r2SCAN predicts that Ba2WO5 in #1 has a self-trapped hole level depth of 1.69 eV, a STH binding energy of 0.74 eV and an O-site self-trapped hole (STH) level above the valence band edge of 1.69 eV.
PET-MAD predicts that PuNi2Ga(0001) in #194 has an E_ads(N2, molecular) (MLIP energies and geometries) of -1.97 eV.